DFT results

The (20-21) surface plane of Sc2NS (space group P6_3/mmc) was studied in DFT-r2SCAN, where its surface energy equals 1.40 J/m².

Within DFT-r2SCAN, the (10-17) surface plane of intermetallic MgAl3 (space group R-3m) is found to have a surface energy of 0.79 J/m².

The (10-11) surface plane of Al3SiS6 (space group P-6) was studied in DFT-r2SCAN, where its surface energy equals 0.36 J/m².

The (110) surface plane of Be2SnGeP4 (space group I-4) was studied in DFT-r2SCAN, where its surface energy equals 1.04 J/m².

Within DFT-r2SCAN, the (311) surface of Mg2MoO4 (space group Fd-3m) (remark: may be polar) is found to have a surface energy of 1.35 J/m².

Within r2SCAN+rVV10, the (100) surface plane of InSn2Br5 (indium tin bromide) (space group I4/mcm) is found to have a surface energy of 0.24 J/m².

Within DFT-r2SCAN, the (11-2) surface plane of V3B8 (vanadium boride) (space group C2/m) is found to have a surface energy of 2.38 J/m².

The (11-20) surface plane of Tl3AsS3 (space group R3m) was studied in r2SCAN+rVV10, where its surface energy equals 0.39 J/m².